Calculated properties

## (-111)-oriented monoclinic ZrO2 after surface hydroxylation (4.5 × 10¹⁴ OH/cm² in bridging sites), surface Zr atom (bonded to 6 O, and to O of the adsorbate; 1.6 Å below the adsorbate-free surface's top heavy atom; one of 2 alike) beside intact adsorbed hexafluoroacetylacetone (enol), at a coverage of 0.75/nm²
HSE06 ΔSCF on r2SCAN+rVV10 geometries results
remark: its lab check passed, but had no case like this; at best metastable, as a reacted form is lower; a bond of the surface opens; less sure for a transition metal in a compound
Zr 3d5/2 chemical shift referenced to the substrate's own Zr 3d5/2 line: -0.20 eV